Sc2Mo (space group P4/nmm, No. 129), (001) slab by r2SCAN+rVV10 → surface energy per unit area 1.11 J m-2